Calculated properties

* TiMoVN3 in Imm2: r2SCAN longest Ti–X distance (X = first-shell neighbor) 2.109 angstrom
* Ti<sub>3</sub>WSi<sub>4</sub> in No. 25: PBE longest Ti–X distance (X = first-shell neighbor) 2.992 angstrom
* Ti<sub>3</sub>Te<sub>4</sub> in No. 12, under biaxial strain of +0.5% in the (001) plane: PBE longest Ti–X distance (X = first-shell neighbor) 3.430 angstrom, out-of-plane strain normal to (001) -0.265 %
* TiSn3O8 in Immm: PBE longest Ti–X distance (X = first-shell neighbor) 2.025 angstrom
* ordered Zr<sub>0.5</sub>Ti<sub>0.5</sub>Si<sub>0.5</sub>Ge<sub>0.5</sub> in No. 47, ε_[001] = +3%, uniaxial: r2SCAN longest Ti–X distance (X = first-shell neighbor) 3.098 angstrom
* ordered Hf<sub>0.75</sub>Ti<sub>0.25</sub>O<sub>2</sub> in No. 21, under biaxial strain of +2% in the (001) plane: PBE longest Ti–X distance (X = first-shell neighbor) 2.072 angstrom, out-of-plane strain normal to (001) -2.361 %
* TiHfN in No. 65, ε_[010] = +1.2%, uniaxial: PBEsol longest Ti–X distance (X = first-shell neighbor) 2.091 angstrom, mean strain normal to the load axis -0.266 %
* MoTiTe<sub>4</sub> in No. 12, ε_[010] = -1%, uniaxial: rev-vdW-DF2 longest Ti–X distance (X = first-shell neighbor) 2.782 angstrom, mean strain normal to the load axis 0.249 %
* Al<sub>6</sub>TaTi in No. 65, under biaxial strain of -1% in the (001) plane: PBEsol longest Ti–X distance (X = first-shell neighbor) 2.843 angstrom, out-of-plane strain normal to (001) 0.250 %
* TiNbN2 in C2/m, -0.8% uniaxial strain along [100]: LDA longest Ti–X distance (X = first-shell neighbor) 2.132 angstrom, mean strain normal to the load axis 0.241 %
* ordered Ba<sub>0.5</sub>Sr<sub>0.5</sub>TiO<sub>3</sub> in No. 8, ε_[010] = -1%, uniaxial: PBEsol longest Ti–X distance (X = first-shell neighbor) 2.135 angstrom, mean strain normal to the load axis 0.389 %
* TaNb<sub>2</sub>TiC<sub>4</sub> in No. 10, under biaxial strain of +1.2% in the (100) plane: PBE longest Ti–X distance (X = first-shell neighbor) 2.219 angstrom, out-of-plane strain normal to (100) -0.800 %
* ZrGa2-type Al<sub>2</sub>Ti, under biaxial strain of -2.4% in the (001) plane: PBE longest Ti–X distance (X = first-shell neighbor) 2.920 angstrom, out-of-plane strain normal to (001) 1.736 %
* HfTaTi2O8 in Pmmm: r2SCAN longest Ti–X distance (X = first-shell neighbor) 2.042 angstrom
* ordered Zr<sub>0.5</sub>Ti<sub>0.5</sub>PdSi<sub>2</sub> in No. 6, under biaxial strain of -1% in the (100) plane: r2SCAN longest Ti–X distance (X = first-shell neighbor) 2.705 angstrom, out-of-plane strain normal to (100) 1.133 %
* TiTaSiGe in Pmmm: PBE longest Ti–X distance (X = first-shell neighbor) 2.589 angstrom
* ordered Hf<sub>0.5</sub>Zr<sub>0.25</sub>Ti<sub>0.25</sub>O<sub>2</sub> in No. 21, under biaxial strain of +4.5% in the (001) plane: PBEsol longest Ti–X distance (X = first-shell neighbor) 2.093 angstrom, out-of-plane strain normal to (001) -5.506 %
* titanium monosilicide (TiSi) in No. 65: PBE longest Ti–X distance (X = first-shell neighbor) 2.843 angstrom
* ZrTi7N4 in Amm2, -1% uniaxial strain along [001]: PBE longest Ti–X distance (X = first-shell neighbor) 2.114 angstrom, mean strain normal to the load axis 0.202 %
* NiCo<sub>2</sub>TiSi<sub>2</sub> in No. 26, ε_[100] = -3%, uniaxial: PBEsol longest Ti–X distance (X = first-shell neighbor) 2.787 angstrom, mean strain normal to the load axis 1.367 %
* TiSi<sub>2</sub>O<sub>6</sub> in No. 5, under biaxial strain of +0.75% in the (001) plane: PBE longest Ti–X distance (X = first-shell neighbor) 1.817 angstrom, out-of-plane strain normal to (001) -0.255 %
* PdTiGe<sub>2</sub> in No. 31: PBEsol longest Ti–X distance (X = first-shell neighbor) 2.672 angstrom
* Mo<sub>2</sub>Ti<sub>5</sub>C<sub>3</sub>N<sub>4</sub> in No. 8, under biaxial strain of -1.5% in the (001) plane: PBEsol longest Ti–X distance (X = first-shell neighbor) 2.133 angstrom, out-of-plane strain normal to (001) 1.101 %
* HfTi3N2 in Pmn21, +2.4% biaxial strain in the (001) plane: r2SCAN longest Ti–X distance (X = first-shell neighbor) 2.129 angstrom, out-of-plane strain normal to (001) -2.234 %